DFT results

compound & symmetry & case & functional & result \\
\hline
NiSi3P4 & I-42m & +2% biaxial strain in the (001) plane, other dimensions held & PBEsol & E(ε) − E(0) 10.25 meV/atom; mean in-plane stress σ$_∥$ (positive = tensile) 4.612 GPa \\
wurtzite gallium nitride & - & under biaxial strain of -1.5% in the (0001) plane & LDA & E(ε) − E(0) 7.138 meV/atom; mean in-plane stress σ$_∥$ (positive = tensile) -7.019 GPa \\
perovskite KMgF3 & Pm-3m & +2.4% biaxial strain in the (001) plane & PBEsol & E(ε) − E(0) 6.065 meV/atom; mean in-plane stress σ$_∥$ (positive = tensile) 3.348 GPa \\
zinc-blende AlAs & F-43m & -1.5% biaxial strain in the (001) plane & LDA & E(ε) − E(0) 3.723 meV/atom; mean in-plane stress σ$_∥$ (positive = tensile) -1.813 GPa \\
alpha-germanium telluride & - & -3% strain along [1$\bar{1}$00], no Poisson relaxation & PBEsol & E(ε) − E(0) 8.373 meV/atom; uniaxial stress (tension positive) -3.364 GPa \\
trigonal BeZnS$_2$ & No. 156 & under biaxial strain of -3% in the (0001) plane & PET-MAD-S 1.6 (machine-learned potential) & E(ε) − E(0) 18.45 meV/atom; mean in-plane stress σ$_∥$ (positive = tensile) -6.074 GPa \\
rhombohedral carbon (C) & No. 166 & under biaxial strain of -4.5% in the (0001) plane & optB88-vdW & E(ε) − E(0) 152.6 meV/atom; mean in-plane stress σ$_∥$ (positive = tensile) -67.34 GPa \\
cuprite cuprous oxide & - & +1% [001] uniaxial strain & r2SCAN & E(ε) − E(0) 0.571 meV/atom; uniaxial stress (tension positive) 0.431 GPa \\
cubic potassium tantalate & - & under biaxial strain of -2.4% in the (001) plane & PET-OMAD-S (machine-learned potential) & E(ε) − E(0) 23.66 meV/atom; mean in-plane stress σ$_∥$ (positive = tensile) -13.26 GPa \\
rosiaite (lead metaantimonate) & - & +2% equibiaxial strain in (0001), other strain components zero & PET-MAD-S 1.6 (machine-learned potential) & E(ε) − E(0) 12.30 meV/atom; mean in-plane stress σ$_∥$ (positive = tensile) 6.381 GPa \\
trigonal ScInAlN$_3$ & No. 156 & +3% [0001] uniaxial strain & LDA & E(ε) − E(0) 11.79 meV/atom; uniaxial stress (tension positive) 12.47 GPa \\
cubic lithium oxide (Li$_2$O) & No. 225 & under biaxial strain of -1% in the (001) plane & PBEsol & E(ε) − E(0) 1.151 meV/atom; mean in-plane stress σ$_∥$ (positive = tensile) -2.348 GPa \\
cubic zinc selenide & - & -2% [111] uniaxial strain & PBE & E(ε) − E(0) 2.451 meV/atom; uniaxial stress (tension positive) -1.610 GPa \\
tetragonal MgZnTe$_2$ & No. 115 & under biaxial strain of -4.5% in the (001) plane & PBE & E(ε) − E(0) 21.61 meV/atom; mean in-plane stress σ$_∥$ (positive = tensile) -2.492 GPa \\
B1 calcium selenide & - & under biaxial strain of +2% in the (001) plane & r²SCAN+rVV10 & E(ε) − E(0) 7.957 meV/atom; mean in-plane stress σ$_∥$ (positive = tensile) 2.403 GPa \\
P-Ti$_3$AlC & - & under biaxial strain of -0.75% in the (001) plane & PET-OMAD-S (machine-learned potential) & E(ε) − E(0) 1.787 meV/atom; mean in-plane stress σ$_∥$ (positive = tensile) -2.715 GPa \\